Simulation summary

Crystal	Symmetry	Case	Theory	Remark	Result
zinc blende ZnSe	F-43m, #216	Cl dopant on a Se site, most stable geometry for each charge state	HSE06	not checked against measurements	isotropic elastic dipole in charge state +1 with the Fermi level at the VBM (positive for lattice expansion) 2.2 eV
the gas-phase ligand exchange WH(O)2Cl + BH3 → WH2(O)2 + BH2Cl	-	-	ωB97X-D3(BJ)	-	length of the new tungsten–hydrogen bond in the first reaction product 1.73 Å; Mayer bond order of the new W-H bond in the first product 0.97; Hirshfeld charge of W in the first product 0.78 e